First-principles data

HSE06+D3(BJ) run on O vacancy with added H near the interface of amorphous HfO2 on monolayer WSe2, 2.0 Å deep in a-HfO₂, measured from interface 1 (remark: one site in one model; the passivant doesn't stay bonded at the defect; a nearby site is lower; a lower state of another sort isn't counted; includes a wider rearrangement of the stack; an unsure charge correction; this method missed its lab check) finished: transition level above valence band of monolayer WSe2 (+3/+1) = 0.88 eV